With HSE06, we obtain for Bi2PdY6 [P31m, no. 157] a density of states within about 0.4 eV of the Fermi level of 0.943 states/eV per atom.
Calculations on a neutral Li interstitial defect (Li_i) in ZnK3F6 [I4/m, no. 87] (30 atoms/cell) with vdW-DF3-opt1 yield a density of states within about 0.4 eV of the Fermi level of 0.537 states/eV per atom.
With LDA, we obtain for a neutral C interstitial defect (C_i) in SnAlTi2 [P4/mmm, no. 123] (32 atoms/cell) a density of states within about 0.4 eV of the Fermi level of 0.763 states/eV per atom.
With OFR2, we obtain for NiCuMg2Ge2 [Ibam, no. 72] a density of states within about 0.4 eV of the Fermi level of 0.449 states/eV per atom.
Calculations on Ag substituting for Pt in La4Pt [I4/m] (1 in 5) with optB88-vdW yield a density of states within about 0.4 eV of the Fermi level of 1.412 states/eV per atom.
With HSEsol, we obtain for Al6CoRh3Ru2 [I4/mmm, no. 139] (remark: doubtful) a density of states within about 0.4 eV of the Fermi level of 0.193 states/eV per atom.
With r2SCAN, we obtain for a neutral Ga vacancy in Y3Fe4Ga4 [I-42m] (33-atom cell) a density of states within about 0.4 eV of the Fermi level of 0.747 states/eV per atom and a spin polarisation near the Fermi level of -13.83 %.
Calculations on a neutral vacancy on the Ga sublattice (VGa) in GaIn4Mg5 [P4/mmm, no. 123] (40 atoms/cell) with LDA yield a density of states within about 0.4 eV of the Fermi level of 0.405 states/eV per atom.
With r2SCAN, we obtain for a neutral vacancy on the Sn sublattice (VSn) (8-fold site) in Sn2Cu2Au3Ag [Pm, no. 6] (32 atoms/cell) a density of states within about 0.4 eV of the Fermi level of 0.323 states/eV per atom.
Calculations on FeTiSi [P-62m, no. 189] with HSEsol yield a density of states within about 0.4 eV of the Fermi level of 0.393 states/eV per atom, a spin polarisation near the Fermi level of -33.71 % and a largest spin moment on one atom of 2.627 μB.
Calculations on Co6Hf2ZrSi6 [Fmmm] with MS1 yield a density of states within about 0.4 eV of the Fermi level of 0.416 states/eV per atom.
Calculations on SnPt6Mg [P4/mmm, no. 123] with LDA yield a density of states within about 0.4 eV of the Fermi level of 0.620 states/eV per atom.
Calculations on substitutional Ni on the Cu site (NiCu) (site 2 of 2) in ZnCu3 [I4/mmm, no. 139] (1 of 24 replaced) with r2SCAN+rVV10 yield a density of states within about 0.4 eV of the Fermi level of 0.282 states/eV per atom.
With HSE06, we obtain for Sb substituting for Si in La2Cr2CSi2 [I4/mmm] (25% Sb) a density of states within about 0.4 eV of the Fermi level of 0.459 states/eV per atom.
Calculations on substitutional F on the O site (FO) (3-fold site) in Cu2SrO3 [Cmmm, no. 65] (8.33% F doping) with HISS yield a density of states within about 0.4 eV of the Fermi level of 0.223 states/eV per atom.
With r2SCAN, we obtain for substitutional Co on the Ni site (CoNi) in Ni2Pt2FeMn [P1, no. 1] (1 of 8 replaced) (remark: doubtful) a density of states within about 0.4 eV of the Fermi level of 0.888 states/eV per atom, a spin polarisation near the Fermi level of -11.77 %, a net spin moment of the cell of 3.672 μB and a largest spin moment on one atom of 3.811 μB.